Calculated properties

## Ba3SrTaNbO9 (P3m1, trigonal)
r2SCAN+rVV10 results
E_f: -3.33 eV/atom

## Bi7SbP6Se2 (Cm, monoclinic)
DFT (r2SCAN) results
E_f: 0.05 eV/atom

## Hf3Ti2Sb3 (hafnium titanium antimonide) (P63/mcm, hexagonal)
PET-OMat-S (machine-learned potential) results
E_f: -0.52 eV/atom

## Li6Sn2SiF18 (P3, trigonal)
DFT (PBEsol) results
E_f: -2.88 eV/atom

## LaScO3 (R-3)
DFT (PBEsol) results
E_f: -3.48 eV/atom

## Fe7Si (iron silicide) (I4/mmm, tetragonal)
DFT (r2SCAN) results
remark: doubtful: it includes the strain energy of another functional's geometry
E_f: -0.09 eV/atom

## RhZn2Ga intermetallic (P21/m, monoclinic)
PET-OMAD-S (machine-learned potential) results
E_f: -0.39 eV/atom

## HfVMnSi2 (hafnium vanadium manganese silicide) (C2/m, monoclinic)
PET-OMat-S (machine-learned potential) results
E_f: -0.51 eV/atom

## EuZnCuGa2 intermetallic (I212121, orthorhombic)
DFT (r2SCAN) results
E_f: -0.43 eV/atom

## ScSeS (P-1, triclinic)
r2SCAN+SOC results
remark: doubtful: it includes the strain energy of another functional's geometry
E_f: -1.73 eV/atom

## Ag4CuAl3 intermetallic (P2/m, monoclinic)
MACE-MPA-0 (machine-learned potential) results
E_f: -0.03 eV/atom

## LaBiFe2O6 (R32)
DFT (r2SCAN) results
E_f: -2.08 eV/atom

## MnCu5Ge2 (Amm2)
DFT (r2SCAN) results
remark: not the ground state
E_f: 0.00 eV/atom

## BaLaPd2P2 (barium lanthanum palladium phosphide) (P-3m1, trigonal)
r2SCAN+SOC results
remark: doubtful: it includes the strain energy of another functional's geometry
E_f: -1.29 eV/atom

## Sc2Se2Te (Immm, orthorhombic)
PET-OMAD-S (machine-learned potential) results
E_f: -1.53 eV/atom

## In2AlGa3Te5Se (Cm)
PET-OMAD-S+D3(BJ) (machine-learned potential) results
E_f: -0.28 eV/atom